Within r2SCAN+rVV10, a neutral Te vacancy in MnTe2S6 (C2/m) (27-atom cell) is found to have a net spin moment of the cell of 7.002 μB and a largest spin moment on one atom of 3.145 μB.

Within r2SCAN+rVV10, Cr3Ru (P4/mmm) (remark: doubtful) is found to have a density of states within about 0.2 eV of the Fermi level of 0.880 states/eV per atom, a mean Fermi velocity of 2.181 10⁵ m/s, a spin polarisation near the Fermi level of 76.63 % and a largest spin moment on one atom of 2.365 μB.

Within LAK, Ru substituting for Pb in galena (PbS) (Fm-3m) (1 in 16) (remark: doubtful: it includes the strain energy of another functional's geometry) is found to have a substitution energy of 2.7 eV.

a CoNi3(10-10) slab (R-3m) (5.6 Å thick film) was studied in PBEsol, where its surface energy equals 2.8 J/m2.